Simulation summary

1. C8H15ClN2O in P-1: r2SCAN+SOC valence-band spin splitting 0.00 meV, valence-band spin-splitting coefficient α 0.00 eV Å, conduction-band spin splitting 0.00 meV, spin-splitting strength α in the conduction band 0.00 eV Å
2. Cs4OF2 in Pbam: r2SCAN+SOC valence-band spin splitting 0.00 meV, valence-band spin-splitting coefficient α 0.00 eV Å, conduction-band spin splitting 0.00 meV, spin-splitting strength α in the conduction band 0.00 eV Å
3. CuAsSe2 in Pna21: r2SCAN+SOC valence-band spin splitting 17 meV, conduction-band spin splitting 2 meV
4. HgHI in C2: r2SCAN+SOC valence-band spin splitting 35 meV, valence-band spin-splitting coefficient α 0.23 eV Å, conduction-band spin splitting 54 meV, spin-splitting strength α in the conduction band 0.66 eV Å